First-principles data

We ran PBEsol on Sn_Si (9-fold site) in BaRh6Si4 [P-6m2, No. 187] (x_Sn = 8.33%) and found that its N(E) within ~0.4 eV of EF is 0.384 states/eV per atom.
When Lu_Y in Y3AlO [Pm-3m, No. 221] (substituted fraction x = 1/24) is calculated with r2SCAN, the N(E) within ~0.4 eV of EF is 0.563 states/eV per atom.
We ran r2SCAN on V_Ba^{0} (next to 2 Ba, 6 Ca and 4 Sr) in Ba3Sr3Ca8 [P-1, No. 2] (28-atom supercell) and found that its N(E) within ~0.4 eV of EF is 1.282 states/eV per atom.
We ran PBEsol on LaCo2 [P6/mmm] and found that its N(E) within ~0.4 eV of EF is 1.100 states/eV per atom, its spin polarization around the Fermi energy is -47.40 % and its maximum local spin moment is 0.755 μ_B.
We ran PBEsol on P_B^{0} in InBPAs [Pmm2, No. 25] (32-atom supercell) and found that its N(E) within ~0.4 eV of EF is 0.212 states/eV per atom.
When Te_Sb^{0} (site 1 of 2) in Ba8Sb5Te [I-4, No. 82] (28-atom supercell) is calculated with HSE06 (remark: doubtful: the average over energy may be far from the value at the Fermi level itself, and can even change the other way), the N(E) within ~0.4 eV of EF is 0.517 states/eV per atom.
We ran r2SCAN+D3(BJ) on Si_i^{0} in Mg3Y3PtSi2 [P-62m, No. 189] (27-atom supercell) and found that its N(E) within ~0.4 eV of EF is 0.348 states/eV per atom.
When Al_Si (site 4 of 5) in GeSi5C6 [Cm, No. 8] (x_Al = 10%) is calculated with HSE06+D3(BJ), the N(E) within ~0.4 eV of EF is 0.037 states/eV per atom.
When Cd_Hf in HfNi2Si2 [I4/mmm, No. 139] (substituted fraction x = 1/5) is calculated with HSE06, the N(E) within ~0.4 eV of EF is 0.343 states/eV per atom.
We ran r2SCAN on V_F^{0} in a sheet of Ti2CF2 (45-atom supercell) and found that its N(E) within ~0.4 eV of EF is 0.351 states/eV per atom.
When S_Se (site 2 of 3) in Pd3NiSe8 [C2/m, No. 12] (substituted fraction x = 1/24) is calculated with rVV10, the N(E) within ~0.4 eV of EF is 0.451 states/eV per atom.
We ran TM on Ca5LaAg4Ga2 [P4/mmm] (middle pair) and found that its N(E) within ~0.4 eV of EF is 0.693 states/eV per atom.
We ran LDA (VWN) on ZrW2 [P6_3/mmc, No. 194] and found that its N(E) within ~0.4 eV of EF is 0.620 states/eV per atom.
When Sn_Ti in TiMnTe4 [P-3m1, No. 164] (substituted fraction x = 1/4) is calculated with r2SCAN+rVV10, the N(E) within ~0.4 eV of EF is 0.435 states/eV per atom, the spin polarization around the Fermi energy is 33.34 % and the maximum local spin moment is 3.709 μ_B.
We ran HSEsol on Vac_Pd^{0} in Ti3VPdSi3 [Pm, No. 6] (32-atom supercell) and found that its N(E) within ~0.4 eV of EF is 0.511 states/eV per atom.
We ran HSE06 on TiMoC2 [R3m] and found that its N(E) within ~0.4 eV of EF is 0.052 states/eV per atom.